Simulation summary

MnVO<sub>4</sub> (C2/m, monoclinic) was studied in r²SCAN+U, where its mass density equals 3.95 g/cm^3.
ZrNi<sub>4</sub>Zn (F-43m, cubic) was studied in r2SCAN, where its mass density equals 8.60 g/cm^3, its ΔE vs. competing phases equals -21 meV/atom, its cohesive energy E<sub>c</sub> equals 4.70 eV per atom and its density of states at the Fermi level equals 0.57 per eV per atom.